Simulation summary

ordered In0.375Ga0.625Se0.625S0.375 [P3m1], neutral Se vacancy defect (site 1 of 5), 64-atom host supercell, chemical potentials taken from the elemental phases by rVV10 => energy of formation 2.68 eV
Al2Sc6CO [Fm-3m], neutral Sc vacancy defect, 30-atom host supercell, chemical potentials taken from the elemental phases by GGA-PBEsol => energy of formation 2.99 eV
Sr-Mn-Sn compound SrMnSn [P4/nmm], neutral interstitial Sn, 24-atom host supercell, chemical potentials taken from the elemental phases by optPBE-vdW (remark: doubtful: it includes the strain energy of another functional's geometry) => energy of formation 1.63 eV
YSc5N6 (yttrium scandium nitride) [P4/mmm], neutral N vacancy defect (site 3 of 4), 48-atom host supercell, chemical potentials taken from the elemental phases by HSE06 (remark: doubtful) => energy of formation 3.64 eV
IrCoPbO6 [P312], neutral Pb interstitial, 27-atom cell, from the pure elements by GGA-PBEsol => energy of formation 0.27 eV
In4N2PAs [P3m1], neutral In vacancy (next to 4 N), 32-atom cell, from the pure elements by PET-OMat-S (machine-learned potential) => energy of formation 4.07 eV
ordered YSc1.5In0.5N3 [C2], neutral Y on the Sc site (site 1 of 3), 36-atom host supercell, chemical potentials taken from the elemental phases by GGA-PBEsol => energy of formation 0.50 eV
shandite-type Tl2Pd3S2, neutral S vacancy defect, 28-atom host supercell, chemical potentials taken from the elemental phases by LDA (remark: doubtful: it includes the strain energy of another functional's geometry) => energy of formation 2.89 eV
TiNiC (titanium nickel carbide) [P-62m], neutral Ni vacancy defect, 27-atom host supercell, chemical potentials taken from the elemental phases by GGA-PBEsol => energy of formation 1.01 eV
Ba2Ti2O5 (barium titanium oxide) [P4/mmm], neutral Ba vacancy defect (8-fold site), 36-atom host supercell, chemical potentials taken from the elemental phases by r²SCAN => energy of formation 3.66 eV
ordered TaW0.5Mo0.5N2 [P2/m], neutral Mo vacancy defect, 32-atom host supercell, chemical potentials taken from the elemental phases by HSE06 (remark: doubtful: it includes the strain energy of another functional's geometry) => energy of formation 0.67 eV
Y8SbTe4Se3 [R-3m], neutral Y vacancy defect (next to 3 Se and 3 Te), 32-atom host supercell, chemical potentials taken from the elemental phases by MACE-MPA-0 (machine-learned potential) => energy of formation 0.83 eV
KNa2P [Pmmn], neutral He interstitial, 32-atom cell, from the pure elements by r²SCAN => energy of formation 0.29 eV
ScBiSe (scandium bismuth selenide) [P4/nmm], neutral Bi on the Se site, 24-atom host supercell, chemical potentials taken from the elemental phases by MS-PBEl (remark: doubtful: it includes the strain energy of another functional's geometry) => energy of formation 1.89 eV
In7PAs4Sb2 [R3m], neutral In vacancy defect (site 7 of 7), 42-atom host supercell, chemical potentials taken from the elemental phases by LDA (remark: doubtful: it includes the strain energy of another functional's geometry) => energy of formation 4.10 eV
Ge4Bi3InTe10 [Pm], neutral Te vacancy (site 5 of 10), 36-atom cell, from the pure elements by MACE-MPA-0 (machine-learned potential) (remark: doubtful: it includes the strain energy of another functional's geometry) => energy of formation 1.13 eV